First-principles data

[DFT-PBEsol] rhombohedral Ag2KAsCl6 (R-3, rhombohedral): electron effective mass = 0.93 mₑ
[DFT-HSE06] trigonal ordered Hf0.5Zr0.5SiC2 (P3m1, trigonal): calculated band gap Eg = 1.47 eV
[r2SCAN+rVV10] orthorhombic NiFe3 (Cmmm, orthorhombic) (remark: doubtful: it includes the strain energy of another functional's geometry): ΔEf = -0.03 eV atom⁻¹
[mBEEF] rhombohedral Mn2S3 (R-3c, rhombohedral): density of states within about 0.2 eV of the Fermi energy = 0.462 states/eV per atom, maximum site-projected spin moment = 2.883 μB
[DFT-r2SCAN] rhombohedral Fe2BiScO6 (R3, rhombohedral), AFM stacking of FM (0001) layers: cell volume per atom = 11.6 Å³/atom
[revTPSS] V3SnO8 (P2): reflectance R at λ = 589 nm = 18.52 %, refractive index n (λ = 589 nm) = 2.506, extinction coefficient at 589 nm = 0.102, refractive index n (λ = 193 nm) = 2.126, extinction coefficient at 193 nm = 1.415
[PBEsol+D3] β-O (R-3m, rhombohedral): cell volume per atom = 14.9 Å³/atom
[DFT-HSE06] La4YZr3Bi2Sb2 (C2) (remark: doubtful: it includes the strain energy of another functional's geometry): ΔEf = -0.84 eV atom⁻¹
[SevenNet-0 (machine-learned potential)] AgNaTa2O6 (Amm2): softest optical mode frequency at q = 0 (negative if unstable) = -35.83 cm⁻¹
[AM05] orthorhombic Tl3RbI4 (Cmmm, orthorhombic): bulk modulus B0 = 14 GPa
[PET-OMAD-S (machine-learned potential)] trigonal ordered In0.5Ga0.25Al0.25N (P3m1, trigonal): polycrystalline shear modulus in the Voigt-Reuss-Hill approximation = 68.47 GPa, modulus of elasticity (Hill average) = 178.8 GPa, C11 = 245.0 GPa, C12 = 106.5 GPa, C13 = 92.93 GPa, C33 = 306.9 GPa
[BEEF-vdW] tetragonal AuAg3Co3Rh (P-4m2, tetragonal): reflectance R at λ = 589 nm = 66.28 %, refractive index n (λ = 589 nm) = 2.205, extinction coefficient at 589 nm = 3.985, refractive index n (λ = 193 nm) = 1.173, extinction coefficient at 193 nm = 1.519
[HSE12s] Sb4Te4Se3S (P1), -3% uniaxial strain along [010], other dimensions held: calculated band gap Eg = 0.00 eV
[PET-MAD-S 1.6 (machine-learned potential)] monoclinic ZnAuSr2 (P21/m, monoclinic), -0.75% equibiaxial strain in (001): strain energy = 0.565 meV/atom, mean in-plane stress (negative in compression) = -0.399 GPa
[PET-MAD-S 1.6 (machine-learned potential)] trigonal Hg2RaP2 (P-3m1, trigonal): ΔEf = -0.32 eV atom⁻¹
[PET-OMat-S (machine-learned potential)] rhombohedral ordered AlSb0.5As0.5 (R-3m, rhombohedral): ΔEf = -0.09 eV atom⁻¹
[DFT-r2SCAN] rhombohedral AgCa2LiCl6 (R3, rhombohedral): strong optical absorption onset E_onset at 10 μm⁻¹ = 5.672 eV, reflectance R at λ = 589 nm = 8.114 %, refractive index n (λ = 589 nm) = 1.797, extinction coefficient at 589 nm = 0.000, refractive index n (λ = 193 nm) = 2.230, extinction coefficient at 193 nm = 0.275
[DFT-PBEsol] CaAgBi2 (P4/nmm): C33 = 68.84 GPa, C44 = 15.86 GPa, Poisson's ratio from the Hill-averaged bulk and shear moduli = 0.329, polycrystalline P-wave velocity = 2.925 km s⁻¹, shear sound speed (polycrystalline) = 1.477 km s⁻¹, Debye temperature derived from elastic moduli = 166.2 K
[DFT-PBEsol] rhombohedral Ni2PtGe4 (R-3m, rhombohedral): density of states within about 0.2 eV of the Fermi energy = 0.342 states/eV per atom
[MACE-MPA-0 (machine-learned potential)] rhombohedral FeSc2BaO6 (R-3, rhombohedral): cell volume per atom = 14.5 Å³/atom
[DFT-HSE06] In2SnC (P63/mmc): calculated band gap Eg = 0.00 eV
[DFT-HSE06] RbCdSbCl6 (P312), -1.2% biaxial strain in the (0001) plane: calculated band gap Eg = 4.40 eV
[PBEsol+SOC] trigonal AlAgCo (P3m1, trigonal): density of states within about 0.2 eV of the Fermi energy = 0.676 states/eV per atom, maximum site-projected spin moment = 1.790 μB, max. abs. orbital moment on a single atom = 0.127 μB
[vdW-DF-cx] PbGe2F6 (C2/m) (remark: doubtful: it includes the strain energy of another functional's geometry): ΔEf = -2.23 eV atom⁻¹
[mBEEF] orthorhombic NbAs (Cmcm, orthorhombic): density of states within about 0.4 eV of the Fermi energy = 0.489 states/eV per atom
[MACE-MPA-0 (machine-learned potential)] rhombohedral Al2CuAgAu4 (R-3m, rhombohedral): ΔEf = -0.23 eV atom⁻¹
[HSE06+D3] monoclinic CF4 (C2/c, monoclinic), at 4 GPa (remark: without LO-TO splitting): maximum zone-center phonon frequency (no LO-TO splitting) = 1356 cm⁻¹
[HISS] monoclinic Cd5Zn2Hf4 (P2/m, monoclinic): calculated band gap Eg = 0.00 eV
[SCAN+rVV10] FrRbK2Cl4 (P2/m) (remark: doubtful): harmonic average of the effective mass of holes over crystal directions = 1.663 mₑ
[HSE06+D3] C2N2 (Pbca): cell volume per atom = 17.4 Å³/atom
[rVV10] monoclinic C6H5FN2S2 (P21/c, monoclinic): softest optical mode frequency at q = 0 (negative if unstable) = 19.54 cm⁻¹
[DFT-r2SCAN] orthorhombic ThTeF2 (Pmmn, orthorhombic): ΔEf = -3.32 eV atom⁻¹